First-principles data

HSE06 on r²SCAN geometries run on amorphous InGaZnO4 (cooled at 270 K/ps), O atom (neighbours Ga at 1.79 Å (which has 3 O), Zn at 2.06 Å (4 O), In at 2.15 Å (6 O); 2.83 Å from the defect) at an O vacancy (charge +1; the missing O was bonded to 1 In, 1 Ga and 2 Zn; nearest metals Ga at 1.7 Å, In at 2.4 Å, Zn at 2.4 Å, Zn at 2.9 Å and Zn at 3.4 Å) (remark: a learned potential made the glass; the structure isn't a minimum in HSE06; this form is never the stable one in HSE06) finished: s contribution to the local spin moment in the PAW sphere = 0.006 electrons, np↑ − np↓ within the atomic PAW sphere = 0.068 electrons
LAK on r²SCAN geometries run on a-Ga-Zn-O (cation ratio Ga:Zn = 1:1), Ga atom (neighbours O at 1.82, 1.83 and 1.92 Å; nearest metal Ga at 3.11 Å; 1.88 Å from the defect) with the most spin in its sphere at an O vacancy (charge +1; the missing O was bonded to 2 Ga and 1 Zn; nearest metals Ga at 1.9 Å, Ga at 1.9 Å, Ga at 3.5 Å, Ga at 3.6 Å and Zn at 3.6 Å) (remark: a learned potential made the glass; the structure isn't a minimum in HSE06; this form is never the stable one in HSE06) finished: s contribution to the local spin moment in the PAW sphere = 0.079 electrons, np↑ − np↓ within the atomic PAW sphere = 0.092 electrons, d spin density integrated over the atom's PAW sphere = 0.007 electrons
LAK on r²SCAN geometries run on a-Ga-Zn-O (cation ratio Ga:Zn = 5:1), Ga atom (neighbours O at 1.85, 1.87, 1.88 and 1.89 Å; nearest metal Ga at 2.89 Å; 3.44 Å from the defect) at an O vacancy (charge +1; the missing O was bonded to 3 Ga; nearest metals Ga at 1.8 Å, Ga at 1.9 Å, Ga at 2.5 Å, Zn at 3.1 Å and Ga at 3.4 Å) (remark: a learned potential made the glass; this form is never the stable one in HSE06) finished: s contribution to the local spin moment in the PAW sphere = 0.005 electrons, np↑ − np↓ within the atomic PAW sphere = 0.003 electrons, d spin density integrated over the atom's PAW sphere = 0.001 electrons
r2SCAN run on a-Ga-Zn-O (cation ratio Ga:Zn = 1:5), Zn atom (neighbours O at 1.88, 1.88 and 1.99 Å; nearest metal Zn at 2.76 Å; 2.18 Å from the defect) at an O vacancy (charge +1; the missing O was bonded to 1 Ga and 3 Zn; nearest metals Ga at 1.7 Å, Zn at 1.9 Å, Zn at 2.2 Å, Zn at 2.7 Å and Zn at 3.3 Å) (remark: a learned potential made the glass; the structure isn't a minimum in HSE06; this form is never the stable one in HSE06) finished: s contribution to the local spin moment in the PAW sphere = 0.003 electrons, np↑ − np↓ within the atomic PAW sphere = 0.009 electrons, d spin density integrated over the atom's PAW sphere = 0.011 electrons
HSE06 on r²SCAN geometries run on In-Ga-Zn oxide (amorphous, 3:1:2 metal atomic ratio), O atom (neighbours Ga at 1.86 Å (which has 4 O), Zn at 2.06 Å (4 O), In at 2.12 Å (3 O), In at 2.38 Å (6 O); 4.01 Å from the defect) at an O vacancy holding one H (charge 0; as H on metal; the missing O was bonded to 3 In; nearest metals In at 2.0 Å, In at 2.2 Å, In at 2.4 Å, Zn at 3.4 Å and Zn at 3.5 Å) (remark: a learned potential made the glass; it may ionize in a larger cell; this form is never the stable one in HSE06) finished: s contribution to the local spin moment in the PAW sphere = 0.013 electrons, np↑ − np↓ within the atomic PAW sphere = 0.052 electrons
LAK on r²SCAN geometries run on amorphous In-Ga-Zn oxide (In:Ga:Zn = 1:2:1), Ga atom (neighbours O at 1.80, 1.81 and 1.83 Å; nearest metal In at 2.79 Å; 1.89 Å from the defect) with the most spin in its sphere at an O vacancy (charge +1; the missing O was bonded to 1 In, 1 Ga and 1 Zn; nearest metals Ga at 1.9 Å, In at 2.1 Å, Zn at 2.1 Å, Zn at 3.4 Å and Ga at 3.5 Å) (remark: a learned potential made the glass; this form is never the stable one in HSE06) finished: s contribution to the local spin moment in the PAW sphere = 0.045 electrons, np↑ − np↓ within the atomic PAW sphere = 0.065 electrons, d spin density integrated over the atom's PAW sphere = 0.012 electrons
HSE06 on r²SCAN geometries run on amorphous In-Ga-Zn oxide (In:Ga:Zn = 4:1:1), Zn atom (neighbours O at 1.93, 1.98, 2.01 and 2.08 Å; H at 1.70 Å; nearest metal In at 2.92 Å; 1.7 Å from the defect) at interstitial H (charge 0; as H on metal; nearest metals Zn at 1.7 Å, In at 2.5 Å, In at 2.7 Å, Zn at 2.9 Å and In at 3.1 Å) (remark: a learned potential made the glass; the structure isn't a minimum in HSE06; this form is never the stable one in HSE06) finished: s contribution to the local spin moment in the PAW sphere = -0.011 electrons, np↑ − np↓ within the atomic PAW sphere = 0.002 electrons, d spin density integrated over the atom's PAW sphere = 0.063 electrons
LAK on r²SCAN geometries run on amorphous In-Zn oxide (In:Zn = 1:1), Zn atom (neighbours O at 1.92, 1.98, 1.98 and 2.02 Å; nearest metal Zn at 3.06 Å; 4.19 Å from the defect) at interstitial H (charge 0; as H on metal; nearest metals Zn at 1.7 Å, In at 2.1 Å, In at 2.4 Å, In at 3.0 Å and In at 3.3 Å) (remark: a learned potential made the glass; the structure isn't a minimum in HSE06; this form is never the stable one in HSE06) finished: s contribution to the local spin moment in the PAW sphere = -0.002 electrons, np↑ − np↓ within the atomic PAW sphere = 0.000 electrons, d spin density integrated over the atom's PAW sphere = 0.014 electrons